Computed values

* tetragonal RhCu₂Al₃ (P4/mmm, tetragonal): DFT-LDA electronic density of states near the Fermi level (within about 0.2 eV) 0.341 states/eV per atom
* tetragonal Ti₃Au (I4/mmm, tetragonal), in the Ti₃Cu lattice: DFT (PBEsol) out-of-plane (c-axis) ρλ product 13.58 10⁻¹⁶ Ω m²